bare W(110) slab, surface W atom (bonded to 10 W, and to Mo of the adsorbate; level with the adsorbate-free surface's top heavy atom) beside the adsorbed product of the step MoO2Cl2 → MoO2Cl* + Cl*, surface concentration Γ = 0.88 nm⁻² by RPBE ΔSCF on r²SCAN+rVV10 geometries (remark: its lab check passed, but had no case like this; the product may have lower forms) => W 4f7/2 BE (vs. EF, one-point calibration to experiment) 30.92 eV, binding energy offset of the tungsten 4f7/2 photoemission peak from the substrate's own peak -0.47 eV